At the DFT-HSE06 level, the (100) surface of Cs2TeCl4Br2 (I4/mmm) (11.3 Å film) shows a VBM depth below vacuum of 6.76 eV.

At the WC level, the (0 1 0) facet of InAl2P3 (Cc) (5.9-Å-thick slab) shows a VBM depth below vacuum of 5.35 eV.

According to HSEsol, the (11-20) facet of Pb3SnO6 (R-3) (5.9-Å-thick slab) has a VBM depth below vacuum of 5.93 eV.

At the HSE12 level, the (11-20) facet of ordered Cd0.75Zn0.25S0.25Te0.75 (R3m) (6.6-Å-thick slab) shows a VBM depth below vacuum of 6.05 eV.

According to LAK, a neutral V_Mg center in a sheet of MgSn3O4 (simulation box of 32 atoms) (remark: doubtful) has a VBM depth below vacuum of 5.41 eV.

According to r²SCAN+rVV10, a 2D form of TiSnPtS6 (R3) (N = 3 layers) (remark: doubtful: the cells may differ in a second way, such as a distortion that only some of them made, so their differences needn't come from the stated change) has a VBM depth below vacuum of 6.74 eV.

At the HISS level, the (110) surface of K2NiF6 (Fm-3m) (5.7 Å film) shows a VBM depth below vacuum of 11.05 eV.

According to DFT-r2SCAN, the (010) surface of PbTiO3 (C2/m) (5.7 Å film) has a VBM depth below vacuum of 5.47 eV. When PbTiO3 (P4mm) is measured, the ionisation energy is 6.9 eV (valence band maximum relative to vacuum).

According to DFT (LDA), the (11-20) facet of Sc2SiS (R-3m) (3.7-Å-thick slab) has a VBM depth below vacuum of 4.40 eV.

At the WC level, the (0 1 0) facet of ordered Cd0.5Hg0.5S (Pmc21) (21.5-Å-thick slab) shows a VBM depth below vacuum of 5.80 eV.

According to DFT-PBEsol, the (0 0 1) facet of RuSeTe (P213) (12.3-Å-thick slab) has a VBM depth below vacuum of 4.95 eV.

At the HSE12 level, a slab cut parallel to the (001) plane of CsLiPbSe2 (~10 Å thick, indexed on the ordered crystal's axes) shows a VBM depth below vacuum of 4.25 eV.

According to DFT-r2SCAN, the (11-20) facet of YScCSe (R3m) (5.4-Å-thick slab) has a VBM depth below vacuum of 3.64 eV.

At the HISS level, the (11-20) facet of ordered CdSe0.75Te0.25 (R3m) (8.7-Å-thick slab) shows a VBM depth below vacuum of 6.37 eV.

At the DFT-r2SCAN level, the (0 1 0) facet of ordered MgGe0.5Si0.5N2 (Pmn21) (11.4-Å-thick slab) shows a VBM depth below vacuum of 4.53 eV.

According to r²SCAN+D4, Bi substituting for Se in a sheet of Ga2SeS (1 in 8) (remark: doubtful) has a VBM depth below vacuum of 5.80 eV.

According to mBEEF, the (0 0 1) facet of Zn2SiF8 (C2/m) (8.5-Å-thick slab) has a VBM depth below vacuum of 9.15 eV.

At the HSEsol+SOC level, the (0 1 0) facet of BaO3 (Aea2) (3.6-Å-thick slab) shows a VBM depth below vacuum of 5.15 eV.

At the HISS level, the (1 0 0) facet of Zn2GaNO2 (Cmc21) (4.8-Å-thick slab) shows a VBM depth below vacuum of 6.55 eV.

At the sX-LDA level, the (0 1 0) facet of Pb2SnS3 (Imm2) (8.8-Å-thick slab) shows a VBM depth below vacuum of 4.06 eV.

At the DFT-r2SCAN level, the (11-20) surface of MgZn2N2 (P-3m1) (8.3 Å film) shows a VBM depth below vacuum of 4.82 eV.

According to DFT-HSE06, the (1 0 0) facet of ordered AlP0.6Sb0.4 (Imm2) (6.1-Å-thick slab) has a VBM depth below vacuum of 5.63 eV.

According to HSEsol+SOC, the (1 0 0) facet of Sr2BeP2 (Cmc21) (3.9-Å-thick slab) has a VBM depth below vacuum of 4.60 eV.

According to HSE12s, the (1 0 0) facet of LiCaBi (Pnma) (3.8-Å-thick slab) has a VBM depth below vacuum of 3.21 eV.